DFT results

Formula; Symmetry; Case; Method; Theoretical E_g [eV]
PdAuIn2; Fm-3m; on the lattice of PdNiIn2; BEEF-vdW; 0.00
AuCuBr6; R-3; -; HSE06 hybrid DFT; 0.58
CsI2; C2/m; -2% biaxial strain parallel to (100); r2SCAN meta-GGA; 1.83
In2Al3P4Sb; R3m; +1% biaxial strain parallel to (11-20); DFT-LDA; 0.48
SrPdSiGe2; Fmm2; -; HSE06 hybrid DFT; 0.00
FrMgI3; P63/mmc; -; B3PW91; 4.58
TaRhNiAu; I-4m2; -; optB88-vdW; 0.00
CdBi2PbO6; R3; -; ωB97X; 7.67